Simulation summary

We ran HSE06 on W2SrBaO8 [I-4] and found that its orientationally averaged effective hole mass (harmonic average) is 2.729 mₑ and its enthalpy of mixing ΔH_mix from the I41/a end members BaWO4 and SrWO4 is 8.904 meV/atom.
When Ga5P3AsSb [R3m] is calculated with r2SCAN (remark: doubtful: the gap is so narrow that the bands may be inverted), the orientationally averaged effective hole mass (harmonic average) is 0.178 mₑ.